Simulation summary

We ran transition-state theory on r²SCAN+rVV10 on the reaction O-H* + SiMe2(nOct)(NMe2) → O-SiMe2(nOct)* + HNMe2 (SiMe2(nOct)(NMe2) = (dimethylamino)dimethyl(octyl)silane) on OH-terminated amorphous HfO2 (6.7 OH nm⁻²) (2.39 nm² cell, gas at 10 Pa) (remark: this method missed its lab check on sticking probabilities; a lower path may exist; includes a rearrangement of the surface; one patch of a glass that a learned potential made) and found that its log10 of the net rate per site in s⁻¹ at 150 °C, ignoring competing reactions is -8.4, its log10 of the net rate per site in s⁻¹ at 250 °C, ignoring competing reactions is -5.0, its log10 of the net rate per site in s⁻¹ at 350 °C, ignoring competing reactions is -4.8 and its log10 of the net rate per site in s⁻¹ at 450 °C, ignoring competing reactions is -5.0.